Task: estimate the DFT (r2SCAN) result for P_C at the C core of the 30° Shockley partial dislocation in SiC (F-43m, cubic) (Burgers vector 1/6⟨112⟩, line along ⟨110⟩, glide plane (111), core structure: glide set, with its core atoms paired along the line, one defect per 12.3 Å of line) (remark: this method missed its lab check in Si).
Answer: binding energy to the dislocation (positive if they attract, Fermi level 0.49 eV above the valence band) 1.24 eV and binding energy to the dislocation (positive if they attract, Fermi level 1.72 eV above the valence band) 1.24 eV